crystal, space group, method, remark, energy of H2's fragments side by side in r2SCAN [eV]
Sc8CN3(0001) surface, R-3m, r2SCAN meta-GGA, "on (0001), next to Sc", -2.25
Hf4TlGaPbN2(0001) surface, P3m1, r2SCAN meta-GGA, "on the Hf side of (0001), next to Hf", -2.31
KLaSiO4(011) surface, P21/c, r2SCAN meta-GGA, "on (011), next to La and O", 0.19
Ba7Ta6O21(0001) surface, P63/mmc, r2SCAN meta-GGA, "on (0001), next to O and Ta", 1.82